Computed values

Within r²SCAN+rVV10, cubic RbZnBr$_3$ [Pm-3m] is found to have a magnetic moment per atom of 0.0 μ_B/atom.

Within DFT (PBE), Sm2ReOs3 [P63/mmc] (remark: 4f moments left out) is found to have a magnetic moment per atom of 0.0 μ_B/atom.

tetragonal VOs$_8$ [I4/mmm] was studied in r2SCAN meta-GGA, where its magnetic moment per atom equals 0.0 μ_B/atom.

Within r2SCAN meta-GGA, NaNbO3 [R3c] is found to have a magnetic moment per atom of 0.0 μ_B/atom.